First-principles data

Q: What does DFT-PBEsol give for Rb2GaF5 in P4/mmm, no. 123 (remark: doubtful)?
A: The hole mass (harmonic mean over directions) is 4.623 m_e.

Task: estimate the WC result for Cs2NaAuO in P4/mmm, no. 123 (remark: doubtful).
Answer: hole mass (harmonic mean over directions) 1.308 m_e

Q: What does PBEsol+D3(BJ) give for PbBiF5 in C2/c, no. 15 (remark: doubtful)?
A: The hole mass (harmonic mean over directions) is 0.591 m_e.

Q: What does TASK give for B7NSb6 in R3, no. 146?
A: The hole mass (harmonic mean over directions) is 0.719 m_e.

Q: What does DFT-r2SCAN give for CaPbCdO2Cl2 in Cm, no. 8 (remark: doubtful)?
A: The hole mass (harmonic mean over directions) is 1.106 m_e.

Task: estimate the HISS result for Pt2P3N in P21 (remark: doubtful).
Answer: hole mass (harmonic mean over directions) 0.266 m_e

Task: estimate the DFT-PBEsol result for RbKSc2S4 in P-6m2, no. 187.
Answer: hole mass (harmonic mean over directions) 0.556 m_e, shear modulus (Hill average) 32.53 GPa, Young's modulus (Hill average) 80.78 GPa, elastic constant C11 96.04 GPa and elastic constant C12 32.16 GPa

Q: What does DFT-r2SCAN give for CsK3Au2P2 in Pm (remark: doubtful)?
A: The hole mass (harmonic mean over directions) is 2.280 m_e.

Task: estimate the DFT-PBEsol result for SrZrSi2O7 in C2, no. 5.
Answer: hole mass (harmonic mean over directions) 2.569 m_e, shear modulus (Hill average) 59.85 GPa, Young's modulus (Hill average) 156.4 GPa, Poisson's ratio (Hill average) 0.307 and longitudinal speed of sound in a polycrystal 7.261 km/s

Q: What does DFT-PBEsol give for Ca5MgSe6 in Cm, no. 8 (remark: doubtful)?
A: The hole mass (harmonic mean over directions) is 5.900 m_e.

Q: What does MGGAC give for MgZn3STeSe2 in Pmm2 (remark: doubtful)?
A: The hole mass (harmonic mean over directions) is 0.625 m_e.

Q: What does DFT-PBEsol give for YZn2SbO6 in R3, no. 146 (remark: doubtful)?
A: The hole mass (harmonic mean over directions) is 4.091 m_e.

Q: What does DFT-PBEsol give for Al4S2TeSe3 in P1, no. 1?
A: The hole mass (harmonic mean over directions) is 1.075 m_e, the shear modulus (Hill average) is 18.98 GPa, the Young's modulus (Hill average) is 46.73 GPa, the highest zone-centre vibration of the computed cell is 475.3 cm⁻¹, the energy of mixing from Al2SSe2 and Al2STe2 in the Imm2 structure is 9.209 meV/atom and the Poisson's ratio (Hill average) is 0.231.

Task: estimate the TASK result for CaMg2PAs in P3m1, no. 156.
Answer: hole mass (harmonic mean over directions) 0.406 m_e

Q: What does BEEF-vdW give for MgPb3S3Se in R3m?
A: The hole mass (harmonic mean over directions) is 0.227 m_e.

Task: estimate the optB88-vdW result for BaSrAsI in R3m (remark: doubtful).
Answer: hole mass (harmonic mean over directions) 0.660 m_e

Task: estimate the DFT-r2SCAN result for Na2YBiTe3Se in Pm, no. 6 (remark: doubtful).
Answer: hole mass (harmonic mean over directions) 0.666 m_e

Task: estimate the TASK result for Na2HfI6 in R-3, no. 148.
Answer: hole mass (harmonic mean over directions) 0.776 m_e

Task: estimate the DFT-PBEsol result for SrZnOTe in Cmc21, no. 36.
Answer: hole mass (harmonic mean over directions) 0.331 m_e, shear modulus (Hill average) 22.76 GPa, Young's modulus (Hill average) 59.57 GPa, Poisson's ratio (Hill average) 0.309, longitudinal speed of sound in a polycrystal 3.927 km/s and transverse speed of sound in a polycrystal 2.065 km/s

Task: estimate the DFT-r2SCAN result for Cu6AsN in Fm-3m.
Answer: hole mass (harmonic mean over directions) 0.357 m_e and highest zone-centre vibration of the computed cell 627.0 cm⁻¹

Task: estimate the DFT-r2SCAN result for Li2TlInI4 in P2/m, no. 10.
Answer: hole mass (harmonic mean over directions) 0.503 m_e

Q: What does DFT-r2SCAN give for K2HgSe2 in I4/mmm, no. 139?
A: The hole mass (harmonic mean over directions) is 1.040 m_e.

Task: estimate the DFT-PBEsol result for Sc4S7O in Cm, no. 8.
Answer: hole mass (harmonic mean over directions) 0.753 m_e, shear modulus (Hill average) 36.00 GPa, Young's modulus (Hill average) 94.92 GPa, highest zone-centre vibration of the computed cell 664.2 cm⁻¹, energy of mixing from ScO2 and ScS2 in the C2/m structure 79.76 meV/atom and Poisson's ratio (Hill average) 0.318

Q: What does DFT-r2SCAN give for Cs2CaICl3 in Immm, no. 71 (remark: doubtful)?
A: The hole mass (harmonic mean over directions) is 1.804 m_e.

Task: estimate the mBJ result for ordered AlP0.8As0.2 in I-4, no. 82.
Answer: hole mass (harmonic mean over directions) 0.399 m_e

Task: estimate the DFT-r2SCAN result for Mg5Se3Te2 in Imm2.
Answer: hole mass (harmonic mean over directions) 0.648 m_e

Q: What does DFT-r2SCAN give for Na2KPO4 in I-42m, no. 121 (remark: doubtful)?
A: The hole mass (harmonic mean over directions) is 4.426 m_e.

Q: What does vdW-DF3-opt1 give for ZnGeS2 in P3m1, no. 156?
A: The hole mass (harmonic mean over directions) is 0.723 m_e.

Task: estimate the DFT (LDA) result for La2YScO8 in Cm, no. 8.
Answer: hole mass (harmonic mean over directions) 1.883 m_e

Q: What does DFT-PBEsol give for KAlSi in P-6m2, no. 187 (remark: doubtful: the gap is so narrow that the bands may be inverted)?
A: The hole mass (harmonic mean over directions) is 0.452 m_e.

Task: estimate the r2SCAN+D4 result for RbK4CuO2Se in P4/mmm (remark: doubtful).
Answer: hole mass (harmonic mean over directions) 3.484 m_e

Q: What does HSE12 give for CuAgHgSnSe4 in I-4, no. 82?
A: The hole mass (harmonic mean over directions) is 0.204 m_e.